DFT results

Ce3Si3N (space group Cmcm, no. 63)
functional: DFT (r2SCAN)
largest atomic moment: 0.75 μB
magnetisation: 0.25 T
size of the spin polarisation at Fermi level: 73 %
lead of parallel spins over the best other order: 7 meV per magnetic atom